Calculated properties

initially bare β-Si3N4(10-10), after adsorbing 1.5 HCl per nm², reaction HCl(g) → HCl(surface, split or whole), 1.32 nm² cell
functional: rev-vdW-DF2//r2SCAN+rVV10
remark: not checked against measurements; a rebuilt layer, which a real surface needn't reach
average ΔE of reaction over the coverage range from zero to the present coverage: -4.08 eV
incremental reaction energy, averaged from 0.8 per nm² up to this coverage: -4.18 eV

initially bare Si0.5Ge0.5(100), with buckled dimers (p(2×2)), after adsorbing 4.9 Br per nm², reaction 1/2 Br2(g) → Br(surface), 1.23 nm² cell
functional: HSE06//r2SCAN+rVV10
remark: r2SCAN+rVV10 missed its lab check on metals; one random arrangement of the alloy
average ΔE of reaction over the coverage range from zero to the present coverage: -2.01 eV
incremental reaction energy, averaged from 3.3 per nm² up to this coverage: -1.89 eV

initially bare bixbyite In2O3(111), after adsorbing 5.1 HF per nm², reaction HF(g) → HF(surface, split or whole), 1.78 nm² cell
functional: RPBE//r2SCAN+rVV10
remark: not checked against measurements; a rebuilt layer, which a real surface needn't reach
average ΔE of reaction over the coverage range from zero to the present coverage: -0.88 eV
incremental reaction energy, averaged from 3.4 per nm² up to this coverage: -0.57 eV

reconstructed clean β-Ga2O3(010) surface after replacement of 5.1 O atoms per nm² with 2 Br each, reaction O(surface) + Br2(g) → 2 Br(surface) + 1/2 O2(g), 1.37 nm² cell
functional: r2SCAN+rVV10
remark: not checked against measurements; a rebuilt layer, which a real surface needn't reach
average ΔE of reaction over the coverage range from zero to the present coverage: -0.60 eV

(-111) surface of monoclinic HfO2, bare at first, after ligand exchange of 6.9 O per nm² at a ratio of 2 Br per O, reaction O(surface) + Br2(g) → 2 Br(surface) + 1/2 O2(g), 1.31 nm² cell
functional: HSE06//r2SCAN+rVV10
remark: not checked against measurements; a rebuilt layer, which a real surface needn't reach
average ΔE of reaction over the coverage range from zero to the present coverage: 1.14 eV

F-substituted, OH-terminated amorphous SiO2 (rearranged, 1.4 OH nm⁻² replaced), reaction OH(surface) + 1/2 F2(g) → F(surface) + 1/2 O2(g) + 1/2 H2(g), 1.45 nm² cell
functional: HSE06//r2SCAN+rVV10
remark: not checked against measurements; one patch of a glass that a learned potential made
average ΔE of reaction over the coverage range from zero to the present coverage: -0.67 eV

initially bare monoclinic ZrO2(-111), after replacing 0.8 O per nm² by 2 Br each, reaction O(surface) + 2 HBr(g) → 2 Br(surface) + H2O(g), 1.33 nm² cell
functional: rev-vdW-DF2//r2SCAN+rVV10
remark: not checked against measurements
average ΔE of reaction over the coverage range from zero to the present coverage: -2.17 eV

S adsorbed on clean NiAl(110), coverage 4.3 nm⁻², reaction S(g) → S(surface), 0.92 nm² cell
functional: RPBE//r2SCAN+rVV10
remark: r2SCAN+rVV10 missed its lab check
average ΔE of reaction over the coverage range from zero to the present coverage: -4.29 eV

initially bare TiN(100), after replacing 5.6 N per nm² by 3 F each, reaction N(surface) + 3/2 F2(g) → 3 F(surface) + 1/2 N2(g), 0.71 nm² cell
functional: r2SCAN+rVV10
remark: not checked against measurements; a rebuilt layer, which a real surface needn't reach
average ΔE of reaction over the coverage range from zero to the present coverage: -11.27 eV

initially bare W(110), after adsorbing 3.5 H per nm², reaction 1/2 H2(g) → H(surface), 0.85 nm² cell
functional: rev-vdW-DF2//r2SCAN+rVV10
remark: r2SCAN+rVV10 missed its lab check
average ΔE of reaction over the coverage range from zero to the present coverage: -0.74 eV
incremental reaction energy, averaged from 1.2 per nm² up to this coverage: -0.75 eV

initially clean MgO(100) with 11.4 adsorbed HCl molecules per nm², reaction HCl(g) → HCl(surface, split or whole), 1.41 nm² cell
functional: rev-vdW-DF2//r2SCAN+rVV10
remark: not checked against measurements; a rebuilt layer, which a real surface needn't reach
average ΔE of reaction over the coverage range from zero to the present coverage: -1.08 eV
incremental reaction energy, averaged from 8.5 per nm² up to this coverage: -0.89 eV

Si(111):H, one H on each top Si atom, after substituting I for 0.9 H per nm², reaction H(surface) + HI(g) → I(surface) + H2(g), 1.15 nm² cell
functional: RPBE//r2SCAN+rVV10
remark: r2SCAN+rVV10 missed its lab check on metals
average ΔE of reaction over the coverage range from zero to the present coverage: -0.68 eV

fully Si–OH terminated 4H-SiC(0001) (one OH per top Si) after Cl replaces 6.1 × 10¹⁴ OH per cm², reaction OH(surface) + 1/2 Cl2(g) → Cl(surface) + 1/2 O2(g) + 1/2 H2(g), 0.98 nm² cell
functional: r2SCAN+rVV10
remark: this method missed its lab check on metals; on the hexagonally stacked one of this polytype's two terraces; the starting surface has a lower form
average ΔE of reaction over the coverage range from zero to the present coverage: 2.00 eV

S-adsorbed Ni(111) (θ = 14.4 S/nm², initially adsorbate-free surface), reaction 1/2 S2(g) → S(surface), 0.62 nm² cell
functional: RPBE//r2SCAN+rVV10
remark: r2SCAN+rVV10 missed its lab check; a rebuilt layer, which a real surface needn't reach; its electronic state is in doubt
average ΔE of reaction over the coverage range from zero to the present coverage: -1.41 eV
incremental reaction energy, averaged from 9.6 per nm² up to this coverage: -0.95 eV

I-adsorbed Cu(100) (θ = 11.8 I/nm², initially adsorbate-free surface), reaction I(g) → I(surface), 1.01 nm² cell
functional: rev-vdW-DF2//r2SCAN+rVV10
remark: r2SCAN+rVV10 missed its lab check; a rebuilt layer, which a real surface needn't reach
average ΔE of reaction over the coverage range from zero to the present coverage: -2.18 eV

O-adsorbed Al(111) (θ = 29.0 O/nm², initially adsorbate-free surface), reaction H2O(g) → O(surface) + H2(g), 0.83 nm² cell
functional: r2SCAN+rVV10
remark: this method missed its lab check; a rebuilt layer, which a real surface needn't reach
average ΔE of reaction over the coverage range from zero to the present coverage: -2.76 eV

initially bare Ru(0001), after adsorbing 23.8 H per nm², reaction H(g) → H(surface), 0.76 nm² cell
functional: r2SCAN+rVV10
remark: this method missed its lab check
average ΔE of reaction over the coverage range from zero to the present coverage: -2.68 eV

AlN(10-10), with one OH on each top Al and one H on each top N, after adsorbing 8.6 HF per nm², reaction HF(g) → HF(surface, split or whole), 0.93 nm² cell
functional: r2SCAN+rVV10
remark: not checked against measurements; a rebuilt layer, which a real surface needn't reach; the starting surface has a lower form
average ΔE of reaction over the coverage range from zero to the present coverage: -2.08 eV
incremental reaction energy, averaged from 6.5 per nm² up to this coverage: -1.84 eV

initially bare Pt(111), after adsorbing 30.0 O per nm², reaction O(g) → O(surface), 0.80 nm² cell
functional: RPBE//r2SCAN+rVV10
remark: r2SCAN+rVV10 missed its lab check; a rebuilt layer, which a real surface needn't reach; r2SCAN+rVV10's magnetism here may be an artefact
average ΔE of reaction over the coverage range from zero to the present coverage: -3.37 eV

Cl-adsorbed Ag(100) (θ = 9.0 Cl/nm², initially adsorbate-free surface), reaction Cl(g) → Cl(surface), 1.33 nm² cell
functional: rev-vdW-DF2//r2SCAN+rVV10
remark: r2SCAN+rVV10 missed its lab check; a rebuilt layer, which a real surface needn't reach
average ΔE of reaction over the coverage range from zero to the present coverage: -2.86 eV

SnO2(110) (rutile, fluorinated, initial terminal F: 4.7 nm⁻², initial bridging F: 4.7 nm⁻², HF adsorbed: 0.8 nm⁻²), reaction HF(g) → HF(surface, split or whole), 1.29 nm² cell
functional: rev-vdW-DF2//r2SCAN+rVV10
remark: not checked against measurements; sensitive to the slab's thickness
average ΔE of reaction over the coverage range from zero to the present coverage: -0.34 eV

originally adsorbate-free diamond(100) with rows of non-buckled dimers in 2×1 order, with 19.8 H nm⁻² added by adsorption, reaction 1/2 H2(g) → H(surface), 1.01 nm² cell
functional: r2SCAN+rVV10
remark: this method missed its lab check on metals; a rebuilt layer, which a real surface needn't reach; r2SCAN+rVV10's magnetism here may be an artefact
average ΔE of reaction over the coverage range from zero to the present coverage: -1.58 eV
incremental reaction energy, averaged from 15.8 per nm² up to this coverage: 0.11 eV

initially bare CoSi2(111), ending in a Si-Co-Si trilayer, after adsorbing 8.2 H per nm², reaction H(g) → H(surface), 1.10 nm² cell
functional: rev-vdW-DF2//r2SCAN+rVV10
remark: not checked against measurements
average ΔE of reaction over the coverage range from zero to the present coverage: -2.81 eV

monolayer MoS2 with 5.7 × 10¹⁴ cm⁻² of its sulfur atoms replaced by fluorine, reaction S(surface) + 1/2 F2(g) → F(surface) + 1/2 S2(g), 1.40 nm² cell
functional: HSE06//r2SCAN+rVV10
remark: not checked against measurements; a rebuilt layer, which a real surface needn't reach
average ΔE of reaction over the coverage range from zero to the present coverage: -0.29 eV